{"formula": "hydroxylated (101) surface of α-cristobalite SiO2 with 4.9 single silanol groups nm⁻²", "case": "etch step (*O)3Si(OH) + HF(g) + H2O(g) → (*O)2SiF(OH) + *OH + H2O(g) (HF breaking the Si-O back bond, with H2O as the proton's relay), 1.63 nm² cell", "xc": "transition-state theory on ωB97M-V//r²SCAN+rVV10", "remark": "r2SCAN+rVV10 missed its lab check on barriers; the products lie above the transition state", "log10 of the rate constant of crossing the barrier in s⁻¹ (from the adsorbed state, 25 °C)": -8.1, "log10 of the rate constant of crossing the barrier in s⁻¹ (from the adsorbed state, 250 °C)": 0.6, "log10 of the rate constant of crossing the barrier in s⁻¹ (from the adsorbed state, 600 °C)": 5.3}